Compound	Symmetry	Theory	Net magnetic moment [μB per atom]
Ni₆SiTe₂	I4mm, no. 107	r2SCAN meta-GGA	0.0
U₂PdRbS₄	Cmcm, no. 63	r2SCAN meta-GGA	0.6
CaV3(P2O7)2	P21/c	r2SCAN+U	0.0
Ba3Pt2InO9	P63/mmc	r2SCAN meta-GGA	0.1